Calculated properties

- K2WAgF6 [Fm-3m]: PBE (remark: doubtful: a missing or small moment may come from starting with too little spin, or none) N(E) within ~0.2 eV of EF 1.722 states/eV per atom
- h-boron nitride [No. 194]: rev-vdW-DF2 (remark: doubtful) hole conductivity effective mass (directional harmonic mean) 0.987 mₑ